First-principles data

When the niobium titanium carbide NbTi5C6 (P-3m1, #164) (+1.5% axial strain in the [0001] direction) is calculated with r²SCAN, the density of states within about 0.4 eV of the Fermi energy is 0.205 states/eV per atom, the strain-induced change in total energy is 3.497 meV atom⁻¹ and the σ_uniaxial (tensile > 0) is 7.128 GPa.

We ran PET-OMAD-S (machine-learned potential) on the cesium gallium chloride Cs2GaCl5 (I4mm, #107) and found that its ΔEf is -1.66 eV per atom.

When intermetallic CrFe2Pd2 (I4/mmm, #139) (external pressure of 4.5 GPa) is calculated with r²SCAN (remark: doubtful), the density of states within about 0.2 eV of the Fermi energy is 0.609 states/eV per atom, the spin polarisation of the electronic states near the Fermi level is -36.72 % and the largest single-site spin moment (m_max) is 3.120 μB.

When Al4SnSiS2 (I-4, #82) is calculated with rSCAN (remark: doubtful: it includes the strain energy of another functional's geometry), the ΔEf is -0.41 eV per atom.

When Ni3InSn2 (P6/mmm) (-3% biaxial strain in the (0001) plane) is calculated with HSE06, the computed bandgap energy is 0.00 eV.

We ran PBEsol on intermetallic HfNbCr4 (F-43m, #216) and found that its volume per atom is 13.9 Å^3/atom.

We ran optB88-vdW on intermetallic Co2TiAl (P4/mmm, #123) and found that its net spin moment is 0.19 μB/atom. In experiments on Co2TiAl (Heusler), the saturation moment per atom is 0.185 μB.

We ran r²SCAN on Au2AsPS8 (C2, #5) and found that its lowest Γ-point phonon frequency excluding acoustic modes (imaginary reported as negative) is 68.17 cm^-1.

When bismuth oxyselenide (I4/mmm, #139) (+2.4% shear deformation between [100] and [001]) is calculated with WC, the computed bandgap energy is 0.38 eV.

We ran r2SCAN+D3(BJ)-ATM on KCa2TaO5 (Immm) and found that its electron band mass is 1.19 m_0.

We ran PBEsol on the potassium scandium telluride KScTe2 (P-3m1, #164) and found that its volume per atom is 31.5 Å^3/atom.

We ran rigid-ion Morse (force field) on the calcium zinc oxide Ca3ZnO4 (I4/mmm, #139) and found that its volume per atom is 12.7 Å^3/atom.

We ran PBEsol on W3Ru (Immm) (on the lattice of V3Ru) and found that its computed bandgap energy is 0.00 eV.

We ran PET-MAD-S 1.6 (machine-learned potential) on the silver tin chloride Ag2SnCl6 (R-3, #148) and found that its shear modulus (VRH average) is 7.05 GPa, its VRH Young's modulus is 17.85 GPa, its elastic tensor component C11 is 33.21 GPa, its elastic tensor component C12 is 16.73 GPa, its elastic tensor component C13 is 2.44 GPa and its elastic tensor component C33 is 17.11 GPa.

We ran r²SCAN on the beryllium zinc selenide BeZn3Se4 (Pm, #6) (+2.4% biaxial strain parallel to (010)) and found that its strain-induced change in total energy is 10.07 meV atom⁻¹ and its mean in-plane stress (negative in compression) is 3.100 GPa.

We ran PBEsol on intermetallic WRhNi4 (F-43m, #216) (remark: without LO-TO splitting) and found that its highest Γ-point phonon frequency is 464 cm^-1.